| Crystal | Space group | Method | Bulk modulus K [GPa] |
|---|---|---|---|
| Fe3Co2Ni | P2/m | MACE-MPA-0 (machine-learned potential) | 191 |